DFT results

* bare Ru(0001) surface, reaction Hf(NMe2)4 → C8H23HfN4* + H* (by C-H scission; Hf(NMe2)4 = tetrakis(dimethylamido)hafnium) at a full inhibitor layer of pivalic acid (bound by tBuCOOH → C5H9O2* + ½ H2; 3.8 per nm²), less one molecule per cell,, 1.57 nm² slab cell, gas phase at 10 Pa: transition-state theory on rev-vdW-DF2//r2SCAN+rVV10 (remark: not checked against measurements; assumes that the H is carried off; the inhibitors move aside, over an unknown barrier; with estimated vibrations) log10 of the net rate per site in s⁻¹ at 150 °C, for this reaction in the absence of competing ones -5.0, log10 of the net rate per site in s⁻¹ at 250 °C, for this reaction in the absence of competing ones -5.3, log10 of the net rate per site in s⁻¹ at 350 °C, for this reaction in the absence of competing ones -5.5
* bare TiN(100), reaction Ru(tmm)(CO)3 → Ru(tmm)(CO)2* + CO* (Ru(tmm)(CO)3 = tricarbonyl(trimethylenemethane)ruthenium) at a full inhibitor layer of pyrrole (bound by pyrrole → C4H4N* + ½ H2; 3.9 per nm²), less one molecule per cell,, 1.78 nm² cell, gas at 10 Pa: transition-state theory on r2SCAN+rVV10 (remark: not checked against measurements; no saddle was found; the inhibitors move aside, over an unknown barrier; the product can fall back, so it assumes a further step that takes 1 s; the products lie above the transition state; with estimated vibrations) log10 of the net rate per site in s⁻¹ at 150 °C, for this reaction in the absence of competing ones -14.7, log10 of the net rate per site in s⁻¹ at 250 °C, for this reaction in the absence of competing ones -14.0, log10 of the net rate per site in s⁻¹ at 350 °C, for this reaction in the absence of competing ones -13.9
* amorphous HfO2 with 6.7 OH per nm², reaction O-H* + Ta(NMe2)5 → O-Ta(NMe2)4* + HNMe2 (Ta(NMe2)5 = pentakis(dimethylamido)tantalum), 1.19 nm² cell, gas at 10 Pa: transition-state theory on rev-vdW-DF2//r2SCAN+rVV10 (remark: this method missed its lab check on sticking probabilities; a lower, reacted state exists; an upper limit; no saddle was found; one patch of a glass that a learned potential made) log10 of the net rate per site in s⁻¹ at 150 °C, for this reaction in the absence of competing ones 4.1, log10 of the net rate per site in s⁻¹ at 250 °C, for this reaction in the absence of competing ones 4.1, log10 of the net rate per site in s⁻¹ at 350 °C, for this reaction in the absence of competing ones 3.9, log10 of the net rate per site in s⁻¹ at 450 °C, for this reaction in the absence of competing ones 3.2
* beta-Si3N4 (0001) with 6.0 OH and 6.0 NH groups per nm², reaction O-H* + HfCp(OMe)3 → O-Hf(OMe)3* + CpH (HfCp(OMe)3 = (cyclopentadienyl)trimethoxohafnium), 1.50 nm² slab cell, gas phase at 10 Pa: transition-state theory on rev-vdW-DF2//r2SCAN+rVV10 (remark: this method missed its lab check on sticking probabilities; a higher saddle may lie on the way; the slab has a lower form; with estimated vibrations) log10 of the net rate per site in s⁻¹ at 150 °C, for this reaction in the absence of competing ones -4.9, log10 of the net rate per site in s⁻¹ at 250 °C, for this reaction in the absence of competing ones -4.9, log10 of the net rate per site in s⁻¹ at 350 °C, for this reaction in the absence of competing ones -4.9, log10 of the net rate per site in s⁻¹ at 450 °C, for this reaction in the absence of competing ones -4.8
* bare W(110), reaction Ru(PhEt)(Et-chd) → C16H21Ru* + H* (by C-H scission; Ru(PhEt)(Et-chd) = (1-ethyl-1,4-cyclohexadiene)(ethylbenzene)ruthenium), 1.13 nm² cell, gas at 10 Pa: transition-state theory on rev-vdW-DF2//r2SCAN+rVV10 (remark: this method missed its lab check on sticking probabilities; crowded by its periodic images; the adsorbed molecule has a nearly broken bond) log10 of the net rate per site in s⁻¹ at 150 °C, for this reaction in the absence of competing ones 4.2, log10 of the net rate per site in s⁻¹ at 250 °C, for this reaction in the absence of competing ones 4.1, log10 of the net rate per site in s⁻¹ at 350 °C, for this reaction in the absence of competing ones 4.1, log10 of the net rate per site in s⁻¹ at 450 °C, for this reaction in the absence of competing ones 4.0
* Si0.5Ge0.5(100)-(2×1):H (1 H per dimer atom), reaction Ge-H* + HfCl4 → Ge-HfCl3* + HCl, 1.22 nm² slab cell, gas phase at 10 Pa: transition-state theory on optB88-vdW//r2SCAN+rVV10 (remark: r2SCAN+rVV10 missed its lab check on sticking probabilities; one random arrangement of the alloy; with estimated vibrations) log10 of the net rate per site in s⁻¹ at 150 °C, for this reaction in the absence of competing ones -9.8, log10 of the net rate per site in s⁻¹ at 250 °C, for this reaction in the absence of competing ones -7.8, log10 of the net rate per site in s⁻¹ at 350 °C, for this reaction in the absence of competing ones -6.5, log10 of the net rate per site in s⁻¹ at 450 °C, for this reaction in the absence of competing ones -5.4
* methyl-functionalized amorphous SiO2 (model of SiOCH) with 2.8 Si-CH3/nm² and 1.4 OH/nm², reaction O-H* + Hf(NMe2)4 → O-Hf(NMe2)3* + HNMe2 (Hf(NMe2)4 = tetrakis(dimethylamido)hafnium), 1.45 nm² slab cell, gas phase at 10 Pa: transition-state theory on optB88-vdW//r2SCAN+rVV10 (remark: r2SCAN+rVV10 missed its lab check on sticking probabilities; an upper limit; no saddle was found; one patch of a glass that a learned potential made; the slab may have a lower form) log10 of the net rate per site in s⁻¹ at 150 °C, for this reaction in the absence of competing ones 4.1, log10 of the net rate per site in s⁻¹ at 250 °C, for this reaction in the absence of competing ones 4.1, log10 of the net rate per site in s⁻¹ at 350 °C, for this reaction in the absence of competing ones 4.0, log10 of the net rate per site in s⁻¹ at 450 °C, for this reaction in the absence of competing ones 4.0
* bare Cu(111) surface, reaction [C2H3O2]* + HfI4 → I* + [C2H3O2]HfI3* at a full inhibitor layer of acetic acid (bound by AcOH → C2H3O2* + ½ H2; 6.7 per nm²), 1.48 nm² slab cell, gas phase at 10 Pa: transition-state theory on rev-vdW-DF2//r2SCAN+rVV10 (remark: not checked against measurements; a product has no bond to the surface, and might desorb; the product can fall back, so it assumes a further step that takes 1 s; the top may be a constrained point on the way into the layer; with estimated vibrations) log10 of the net rate per site in s⁻¹ at 150 °C, for this reaction in the absence of competing ones -1.5, log10 of the net rate per site in s⁻¹ at 250 °C, for this reaction in the absence of competing ones -1.3, log10 of the net rate per site in s⁻¹ at 350 °C, for this reaction in the absence of competing ones -1.6
* a-Al2O3 with an OH site density of 7.2 sites/nm², reaction [C6H5S]* + MoCl5 → Cl* + [C6H5S]MoCl4 at a full inhibitor layer of benzenethiol (bound by PhSH + OH* → C6H5S* + H2O; 2.7 per nm²), less one molecule per cell,, 1.11 nm² slab cell, gas phase at 10 Pa: transition-state theory on r2SCAN+rVV10 (remark: not checked against measurements; an unconfirmed saddle; one patch of a glass that a learned potential made; the slab has a lower form; with estimated vibrations) log10 of the net rate per site in s⁻¹ at 250 °C, for this reaction in the absence of competing ones 4.1, log10 of the net rate per site in s⁻¹ at 400 °C, for this reaction in the absence of competing ones 4.1, log10 of the net rate per site in s⁻¹ at 550 °C, for this reaction in the absence of competing ones 3.6
* amorphous TiO2 with 4.1 OH per nm², reaction O-H* + Ru(tmm)(CO)3 → O-Ru(CO)3(tmm·H)* (Ru(tmm)(CO)3 = tricarbonyl(trimethylenemethane)ruthenium) at a full inhibitor layer of aniline (bound by aniline + OH* → C6H6N* + H2O; 2.7 per nm²), less one molecule per cell,, 1.46 nm² cell, gas at 10 Pa: transition-state theory on rev-vdW-DF2//r2SCAN+rVV10 (remark: not checked against measurements; an unconfirmed saddle; one patch of a glass that a learned potential made; the product can fall back, so it assumes a further step that takes 1 s; with estimated vibrations) log10 of the net rate per site in s⁻¹ at 150 °C, for this reaction in the absence of competing ones -6.6, log10 of the net rate per site in s⁻¹ at 250 °C, for this reaction in the absence of competing ones -7.9, log10 of the net rate per site in s⁻¹ at 350 °C, for this reaction in the absence of competing ones -8.9
* Cu2O(100) with 5.6 bridging OH per nm² (a model of copper's native oxide), reaction O-H* + TiCl4 → O-TiCl3* + HCl, 1.43 nm² cell, gas at 10 Pa: transition-state theory on optB88-vdW//r2SCAN+rVV10 (remark: r2SCAN+rVV10 missed its lab check on sticking probabilities; includes a rearrangement of the surface; other bonds change too; with estimated vibrations) log10 of the net rate per site in s⁻¹ at 150 °C, for this reaction in the absence of competing ones 4.3, log10 of the net rate per site in s⁻¹ at 250 °C, for this reaction in the absence of competing ones 4.2, log10 of the net rate per site in s⁻¹ at 350 °C, for this reaction in the absence of competing ones 4.0, log10 of the net rate per site in s⁻¹ at 450 °C, for this reaction in the absence of competing ones 3.7
* hydroxylated monoclinic ZrO2(-111), with 4.5 bridging OH per nm², reaction [C4H9O]* + Ru(tmm)(CO)3 → [C4H9O]Ru(tmm)(CO)2* + CO (Ru(tmm)(CO)3 = tricarbonyl(trimethylenemethane)ruthenium) at a full inhibitor layer of butanal (bound by butanal + H* → C4H9O*; 3.0 per nm²), less one molecule per cell,, 1.33 nm² cell, gas at 10 Pa: transition-state theory on rev-vdW-DF2//r2SCAN+rVV10 (remark: not checked against measurements; an unconfirmed saddle; the separated products may be too high; with estimated vibrations) log10 of the net rate per site in s⁻¹ at 150 °C, for this reaction in the absence of competing ones -16.1, log10 of the net rate per site in s⁻¹ at 250 °C, for this reaction in the absence of competing ones -13.3, log10 of the net rate per site in s⁻¹ at 350 °C, for this reaction in the absence of competing ones -11.4
* bare Mo(110) surface, reaction Mo(NtBu)2(NMe2)2 → Mo(NtBu)2(NMe2)* + NMe2* (Mo(NtBu)2(NMe2)2 = bis(tert-butylimido)bis(dimethylamido)molybdenum) at a full inhibitor layer of 3-hexyne (bound by hexyne → C6H9* + ½ H2; 3.3 per nm²), 1.54 nm² slab cell, gas phase at 10 Pa: transition-state theory on r2SCAN+rVV10 (remark: not checked against measurements; from a constrained structure, not a true saddle; the final products' energy is unknown; with estimated vibrations) log10 of the net rate per site in s⁻¹ at 150 °C, for this reaction in the absence of competing ones -43.9, log10 of the net rate per site in s⁻¹ at 250 °C, for this reaction in the absence of competing ones -37.0, log10 of the net rate per site in s⁻¹ at 350 °C, for this reaction in the absence of competing ones -32.2
* amorphous MoO3 with 4.1 OH per nm² (a model of molybdenum's native oxide), reaction O-H* + HfCl4 → O-HfCl3* + HCl at a full inhibitor layer of 3-hexyne (bound by hexyne + H* → C6H11*; 2.7 per nm²), less one molecule per cell,, 1.46 nm² cell, gas at 10 Pa: transition-state theory on r2SCAN+rVV10 (remark: not checked against measurements; a surface atom is drawn up, over an unknown barrier; from a constrained structure, not a true saddle; one patch of a glass that a learned potential made; the products lie above the transition state; with estimated vibrations) log10 of the net rate per site in s⁻¹ at 150 °C, for this reaction in the absence of competing ones 3.1, log10 of the net rate per site in s⁻¹ at 250 °C, for this reaction in the absence of competing ones 3.1, log10 of the net rate per site in s⁻¹ at 350 °C, for this reaction in the absence of competing ones 3.0